Ca2Ir4NiP3 (space group P-4m2) by DFT-LDA -> electronic density of states near the Fermi level (within about 0.4 eV) 0.555 states/eV per atom
Ag1 In1 Sn2 Te4 (space group P2/m, #10), neutral Sn_Te (next to 1 Ag, 2 In and 3 Sn), 32-atom cell by DFT (r2SCAN) -> electronic density of states near the Fermi level (within about 0.4 eV) 0.350 states/eV per atom
Ga2 Mg1 Ru1 Sc4 (space group R-3m, #166), neutral Ga_Ru, 32-atom cell by r2SCAN+rVV10 -> electronic density of states near the Fermi level (within about 0.4 eV) 0.398 states/eV per atom
Mo1 Sn1 Te4 (space group P-6m2, #187), neutral V_Te (next to 3 Mo), 24-atom cell by hybrid DFT (HSE06) -> electronic density of states near the Fermi level (within about 0.4 eV) 0.415 states/eV per atom